With our DFT code (r2SCAN), we obtain for AlN:Mg ([Mg] = 10^16 cm⁻³, growth temperature 1100 °C, anion share 1) an electron chemical potential at room temperature of 0.282 eV, a base-10 logarithm of the equilibrium solubility in cm⁻³ of 18.46 and a supersaturation Δμ of -1.32 eV. Calculations on ZnO:Li ([Li] = 10^20 cm⁻³, growth temperature 1300 °C, anion share 1) with VASP (PBEsol) yield an electron chemical potential at room temperature of 0.0654 eV, a base-10 logarithm of the equilibrium solubility in cm⁻³ of 21.48 and a supersaturation Δμ of -0.877 eV.